Simulation summary

Task: estimate the HSE06 ΔSCF on r2SCAN+rVV10 geometries result for a surface Ge atom (bonded to 3 Ge, and to O of the adsorbate; 0.4 Å below the adsorbate-free surface's top heavy atom) beside the adsorbed product of the step H2O → OH* + H* (H2O dissociates at a bond to H) on unpassivated germanium (100) in the p(2×2) tilted-dimer structure (adsorbate coverage of 0.78 per nm²) (remark: a 3p hole stands in for the 3d one; the product may have lower forms).
Answer: EB(Ge 3d5/2) (adsorbate-free surface E_vac = 0, calibrated to one experimental line) 34.43 eV and ΔBE(Ge 3d5/2) vs. the substrate peak 0.61 eV